Calculated properties

Q: What does PBEsol ΔSCF on r2SCAN+rVV10 geometries give for an N atom (in C4H13N2Si; bonded to 2 C and Si, and to Hf of the surface; one of 2 alike) of the adsorbed product of the step SiH(NMe2)3 → SiH(NMe2)2* + NMe2* on clean m-HfO2(-111) (coverage 0.76 per nm²) (remark: not checked against measurements; the product may have lower forms)?
A: The ΔBE(N 1s) vs. N bonded to 2 C and Si in SiH(NMe2)3(g) is 1.14 eV.

Task: estimate the r2SCAN+rVV10//rev-vdW-DF2 result for AlH(CH3)2 adsorbed on Al/Co-terminated CoAl(110) precovered with 6.6 Cl per nm² (0.91 nm² cell) (remark: the same calculation in rev-vdW-DF2 missed its lab check on clean surfaces; an adsorbed state may be short-lived; it may split as it lands; the slab's lower magnetic state isn't used).
Answer: adsorption energy difference from the bare surface (positive if weaker) 0.60 eV

Q: What does LAK ΔSCF on r2SCAN geometries give for an O atom (neighbours Ga at 1.95 Å (which has 5 O), Zn at 1.96 Å (4 O), Zn at 2.00 Å (4 O), In at 2.10 Å (4 O)) in amorphous 2:1:2 indium-gallium-zinc oxide (defect-free, quenched sample 7) (remark: not checked against measurements; a learned potential made the glass)?
A: The ΔBE(O 1s) relative to the O mean in the defect-free film is 0.56 eV.

Q: What does PBEsol on HSE06 geometries give for an interstitial Ni atom (Ni_i) in α-alumina (charge -1, spin 1/2, about C1 symmetry) (remark: this charge is never the stable one)?
A: The integrated spin density summed over all Al sites is 0.28 electrons, the integrated spin density summed over all Ni sites is 0.20 electrons and the integrated spin density summed over all O sites is 0.52 electrons.

Task: estimate the LAK ΔSCF on r2SCAN geometries result for an O atom (of a hydroxyl; neighbours Zn at 2.06 Å (which has 4 O), In at 2.08 Å (5 O), Zn at 2.26 Å (5 O); H at 1.039 Å; 1.04 Å from the defect) at an O vacancy holding two H (charge +2; as one H on metal and a hydroxyl; the missing O was bonded to 3 In and 1 Zn; nearest metals In at 2.0 Å, Zn at 2.3 Å, In at 2.4 Å, In at 2.8 Å and Zn at 2.8 Å) in amorphous 2:1:3 indium-gallium-zinc oxide (remark: a learned potential made the glass; without the cell's charged background, about 0.2 eV higher per unit of positive charge).
Answer: ΔBE(O 1s) relative to the O mean in the defect-free film 1.21 eV

Q: What does RPBE ΔSCF on r2SCAN+rVV10 geometries give for a surface Ir atom (bonded to 9 Ir, and to C and Ir of the adsorbate; 0.2 Å above the adsorbate-free surface's top heavy atom) beside intact adsorbed (1,5-cyclooctadiene)(ethylcyclopentadienyl)iridium on clean (111) surface of iridium (coverage 0.63 per nm²) (remark: its lab check passed, but had no case like this; partly dissociated, with a bond stretched by over 18%)?
A: The Ir 4f7/2 core-level binding energy relative to EF (calibrated against one experimental peak) is 60.51 eV and the XPS chemical shift of Ir 4f7/2 from the substrate component is -0.30 eV.

Task: estimate the rev-vdW-DF2 result for SiH3SiH2 adsorbed on the Si-terminated Mo3Si(110) surface pre-covered by 17.0 O nm⁻² (1.35 nm² cell) (remark: the surface itself rearranges; the layer rearranges into a lower form than its reference; the layer has a lower arrangement that the search missed; the search may have missed a lower arrangement of the layer; may include a further rebuilding of the surface).
Answer: nearest-neighbour distance from adsorbate Si to surface Si 2.33 Å, longest Si-H bond length in the adsorbate 1.50 Å and Si-Si bond length of the adsorbed species 2.35 Å

Task: estimate the r2SCAN-D4/SMD//B3LYP-D4 result for Si–Si bond scission in Si(SiH3)2F-SiH3 (Si cluster model) by aqueous F⁻ in the presence of NH4⁺ (3 further explicit waters, etchant at 1 mol/L, its parts already together, associative path) (remark: this method missed its lab check; the change with temperature is unreliable; B3LYP-D4 and ωB97M-V disagree, so the saddle may be misplaced).
Answer: log10 of the per-bond transition state theory rate in s⁻¹ at 80 °C with 1 M preformed etchant complex -0.6

Q: What does hybrid DFT (HSE06) give for the N-Mg pair (NO–MgZr) in baddeleyite (zirconia) (in its lowest form at each charge) (remark: the supercell may bias an open shell's anisotropy; its two charges lie on unlike sites or axes; a charge isn't stable at this strain; not checked against measurements)?
A: The (+1/0) charge transition level above the VBM at -2% biaxial strain in the (001) plane is 2.205 eV.

Q: What does LAK give for Si on Al's site in a stack of amorphous Al2O3 between Mo(110) electrodes with 6.2 more O per nm² (9.3 Å from the electrode's outer plane at interface 2, in the amorphous Al2O3, at a site bonded to 4 O, 8.9×10¹³ per cm²) (remark: one site in one model)?
A: The stable charge state for EF at the electrode Fermi level is 1 e, the defect-induced gain in Bader electrons of the electrode is 0.47 and the charge state of the Si atom by Bader charge partitioning is 3.35 e.

Task: estimate the ωB97M-V/C-PCM//B3LYP-D4 result for the breaking of the Ti-O bond in a cluster model of TiO2, Ti(OH)3-OTi(OH)3, on reaction with H3PO4 in the aqueous phase (1 further explicit water, etchant at 1 mol/L, an alternative to the lowest path found, a path on which the metal first binds the new group) (remark: this method missed its lab check; the metal has fewer neighbors than in many solids, so may react far more easily than its film; the metal may hold too few waters; ωB97M-V's barriers on metals are below measured ones; forms with a further bridge, which can be much lower, were left out).
Answer: Gibbs energy of activation at 25 °C taken as the largest increase from the reactants or any preceding minimum 57.8 kJ/mol

Q: What does LAK on r2SCAN geometries give for a Ga atom (bonded to 4 O; 3.83 Å from the defect) at an O vacancy holding one H (charge +1; as H on metal; the missing O was bonded to 1 Ga and 3 Zn; nearest metals Zn at 1.9 Å, Zn at 1.9 Å, Ga at 2.0 Å, Zn at 2.4 Å and Zn at 3.7 Å) in amorphous ternary oxide containing gallium and zinc in a mole ratio of 1 to 1 (remark: such values missed their lab check; a learned potential made the glass)?
A: The ⁷¹Ga NMR quadrupolar coupling parameter C_Q is -14.2 MHz.

Task: estimate the r2SCAN+rVV10 result for a 5-atom Co cluster on bare hexagonal La2O3(0001) (lowest form found, unreacted with the surface) (remark: this method missed its lab check).
Answer: binding energy per atom relative to isolated adatoms (positive = bound) 1.32 eV, detachment energy of one atom to an isolated adatom 1.75 eV, mean adsorption energy per atom relative to free atoms (positive = exothermic) 3.08 eV and E_3 + E_2 − EN (adsorbed clusters, N the total number of atoms) 1.90 eV

Q: What does RPBE give for Al on Si's site near Si on Ni's site in nickel disilicide (Fm-3m) (remark: not checked against measurements; the real crystal may never be dilute in its defects)?
A: The formation energy relative to that of Al on Ni's site is -0.56 eV.

Task: estimate the LAK on r2SCAN geometries result for a Ga atom (neighbours O at 1.83, 1.83, 1.86 and 1.92 Å; nearest metal Zn at 2.90 Å; 2.47 Å from the defect) at interstitial H (charge +1; as a hydroxyl; nearest metals Ga at 2.5 Å, In at 2.6 Å, Ga at 2.6 Å, In at 2.7 Å and In at 2.8 Å) in amorphous 3:2:1 indium-gallium-zinc oxide (remark: such values missed their lab check; a learned potential made the glass).
Answer: ⁷¹Ga NMR quadrupolar coupling parameter C_Q 20.4 MHz and quadrupole asymmetry parameter η 0.50

Q: What does PBEsol on HSE06 geometries give for Ga-site Hg (HgGa) in hexagonal gallium nitride (charge 0, spin 1/2, about Cs symmetry, nucleus: Ga with 4 N at 1.92 to 1.96 Å, 5.18 Å from the atom with the most spin, mean of 2 alike) (remark: the isotropic part lacks core polarization)?
A: The A_iso(⁶⁹Ga) is -9.18 MHz and the anisotropic part (A∥ − a_iso)/2 of the ⁶⁹Ga hyperfine interaction is 2.49 MHz.

Q: What does ωB97M-V//r2SCAN+rVV10 give for the etch reaction ZnF2(s) + Hdmae(g) → ZnF(dmae)(g) + HF(g) (dmae = 2-dimethylaminoethoxide) of bulk crystalline ZnF2 (P42/mnm) (remark: only r2SCAN+rVV10 has a lab check's verdict)?
A: The overall reaction energy per atom removed is 2.43 eV.

Q: What does r2SCAN+rVV10 give for tetragonal P42/nmc ZrO2 with V substituting 6.25% of the cation sites and N substituting 3.12% of the anion sites (stress-free, one quasi-random Zr30V2O62N2 cell) (remark: this method missed its lab check)?
A: The energy referenced to the polar Pca21 structure is 2.7 meV per formula unit.

Q: What does RPBE on r2SCAN geometries give for vacancy-mediated Os diffusion in niobium (Im-3m) (on Nb's site, paired with a vacancy of Nb) (remark: the same calculation in r2SCAN missed its lab check on differences between solutes)?
A: The activation energy of diffusion with equilibrium vacancies is 4.31 eV and the Ea for diffusion at constant cv is 1.70 eV.

Q: What does HSE06//r2SCAN+rVV10 give for the removal of one surface atom as SiI(g) on I adsorbed on clean Si(100)-p(2×2) with tilted dimers, 6.8 atoms/nm² (1.18 nm² cell) (remark: not checked against measurements; an upper bound)?
A: The removal energy of the most easily removed site found, with surface species providing any ligands is 5.12 eV.

Q: What does HSE06 on r2SCAN+rVV10 geometries give for 2H-MoTe2 (P63/mmc) with a substitutional Sb_Te density of 5.4×10²⁰ cm⁻³ (2.08% of the Te sublattice) (bulk layered crystal, periodic array of neutral dopants, at the undoped r2SCAN+rVV10 lattice, no spin-orbit coupling) (remark: this method missed its lab check; the sampled k-points may miss some valleys)?
A: The optical mass m_opt with the acceptors replaced by host atoms and jellium at the same hole count is 1.09 m_e and the ħω_p (unscreened, undoped host with jellium background, equal hole density) is 0.828 eV.

Q: What does rev-vdW-DF2 give for Ru(CH2CHCHCH2)(CO)3 on CO-precovered Ru(0001) (7.5 CO/nm²) (1.59 nm² cell) (remark: this method missed its lab check on clean surfaces; a ligand is bound by another atom than usual; it binds differently on the clean surface)?
A: The adsorption energy difference from the bare surface (positive if weaker) is 1.08 eV.

Task: estimate the r2SCAN+rVV10//rev-vdW-DF2 result for EtCpH adsorbed on Al-terminated Ni2Al3(10-11) (EtCpH: 1-ethylcyclopentadiene) (remark: the same calculation in rev-vdW-DF2 missed its lab check on binding energies).
Answer: free energy of adsorption with harmonic vibrational contributions at 200 °C and 10 Pa -0.67 eV, free energy of adsorption with harmonic vibrational contributions at 300 °C and 10 Pa -0.37 eV and free energy of adsorption with harmonic vibrational contributions at 400 °C and 10 Pa -0.08 eV

Q: What does DFT (PBEsol) give for polar orthorhombic (Pca21) Hf0.5Zr0.5O2 with Ba on 6.25% of the cation sites and Nb on 12.5% of the cation sites (stress-free, one quasi-random Hf13Zr13Nb4Ba2O64 cell) (remark: not checked against measurements)?
A: The unit-cell parameter a is 5.280 Å, the cell length b is 5.074 Å and the lattice parameter c is 5.081 Å.